When TiTa4Mo5 (P4/mmm) is calculated with EAM (force field), the lowest optical phonon at the zone centre (negative if imaginary) is 53.69 cm⁻¹.
We ran DFT (PBEsol) on CaAg4P2 (P4_2/mnm) and found that its lowest optical phonon at the zone centre (negative if imaginary) is 58.13 cm⁻¹.
When Pt2PdNi3 (P3m1) is calculated with DFT (PBEsol), the lowest optical phonon at the zone centre (negative if imaginary) is 48.87 cm⁻¹.
We ran SevenNet-l3i5 (machine-learned potential) on In4AlP2Sb3 (Cm) and found that its lowest optical phonon at the zone centre (negative if imaginary) is 36.89 cm⁻¹.
We ran DFT (PBEsol) on Pd2AgGa (P4/mmm) and found that its lowest optical phonon at the zone centre (negative if imaginary) is 102.5 cm⁻¹.
We ran DFT (PBEsol) on CaPtSn (P-62m) and found that its lowest optical phonon at the zone centre (negative if imaginary) is 70.50 cm⁻¹.
When PtNi2Si4 (R-3m) is calculated with PET-OMat-S (machine-learned potential), the lowest optical phonon at the zone centre (negative if imaginary) is 69.19 cm⁻¹.
We ran MACE-MPA-0 (machine-learned potential) on CoNbGe2 (P4/nmm) and found that its lowest optical phonon at the zone centre (negative if imaginary) is 108.7 cm⁻¹.
When W3MoC4 (Imm2) is calculated with PET-OMat-S (machine-learned potential), the lowest optical phonon at the zone centre (negative if imaginary) is 170.3 cm⁻¹.
When CaPd2GeSi (I4mm) is calculated with PET-OMAD-S (machine-learned potential), the lowest optical phonon at the zone centre (negative if imaginary) is 102.8 cm⁻¹.
We ran DFT (PBEsol) on PtNi2B (Cmcm) and found that its lowest optical phonon at the zone centre (negative if imaginary) is 83.23 cm⁻¹.
We ran PET-OMat-S+D3(BJ) (machine-learned potential) on TaRuFeAl (F-43m) and found that its lowest optical phonon at the zone centre (negative if imaginary) is 196.5 cm⁻¹.
When Ti5CuAl4 (P4/mmm) is calculated with PET-OMat-S (machine-learned potential), the lowest optical phonon at the zone centre (negative if imaginary) is 79.97 cm⁻¹.
We ran DFT (PBEsol) on CsNa2TaS4 (I-42m) and found that its lowest optical phonon at the zone centre (negative if imaginary) is 51.61 cm⁻¹.
We ran PET-OMat-S+D3(BJ) (machine-learned potential) on Mg2MnSe3 (Imm2) (remark: not the ground state) and found that its lowest optical phonon at the zone centre (negative if imaginary) is 55.71 cm⁻¹.
We ran DFT (PBEsol) on Ag2CdSiSSe3 (Cm) and found that its lowest optical phonon at the zone centre (negative if imaginary) is 28.81 cm⁻¹.